First-principles data

HSE run on wurtzite ZnO, interstitial Li diffusion, +1 charge state (remark: this method missed its lab check) finished: migration barrier (along [0 0 1]) = 0.65 eV
HSE06 on a learned potential's paths run on tetragonal zircon BiVO4 (space group I4_1/amd, #141), interstitial O diffusion, path: the easiest finished: migration barrier = 1.44 eV
RPA+ on r2SCAN's orbitals run on zinc-blende GaAs, interstitial Al diffusion, +1 charge state finished: migration barrier (in all three dimensions) = 1.42 eV
r²SCAN run on ordered crystalline InGaZnO4, interstitial Si diffusion, +4 charge state (remark: In r2SCAN a form with the displaced host atom further from the guest, or the host further rearranged, lies up to 0.4 eV below the lowest compact form; this method missed its lab check) finished: migration barrier (along [0 1 0]) = 1.97 eV
CCSD(T) embedded in RPA+ run on SiO2, Au migration by the interstitial mechanism, α-quartz, charge +1 (remark: this method missed its lab check) finished: migration barrier (along [0 0 1]) = 0.32 eV
r²SCAN run on zinc-blende ZnTe, vacancy-mediated Al diffusion on the Zn sublattice, -1 charge state (remark: this method missed its lab check) finished: migration barrier (in all three dimensions) = 1.51 eV
r²SCAN run on zinc-blende ZnS (space group F-43m, #216), vacancy-mediated Cd diffusion on the Zn sublattice, -2 charge state finished: migration barrier (in all three dimensions) = 1.39 eV, top of the highest hop in which the guest moves = 0.76 eV
r²SCAN run on GaP (space group F-43m), Zn migration by the interstitial mechanism, zinc-blende, charge 0 finished: migration barrier (in all three dimensions) = 1.10 eV
r²SCAN run on Al2O3 (space group R-3c), P migration by the interstitial mechanism, corundum, charge +5 (remark: r2SCAN's barrier changed by +0.91 eV from the smaller supercell to the larger, so it may not be converged in the cell's size) finished: migration barrier (in all three dimensions) = 3.81 eV
RPA+ on HSE06's orbitals run on BN, O migration by the vacancy mechanism, hexagonal, on N's site, paired with a vacancy of N, charge +2 (remark: The guest and the vacancy have formal charges of one sign, so they may repel, and be kept together only by the definition; At the highest saddle the closed shell isn't the lowest electronic state; this method missed its lab check) finished: migration barrier (within the (0 0 1) plane) = 6.05 eV
RPA+ on HSE06's orbitals run on SnO, Na migration by the interstitial mechanism, tetragonal, charge +1 (remark: this method missed its lab check) finished: migration barrier (within the (0 0 1) plane) = 0.54 eV
r2SCAN on a learned potential's paths run on Zn4SeS3 (space group P-43m, #215), interstitial S diffusion, path: the easiest finished: migration barrier = 0.56 eV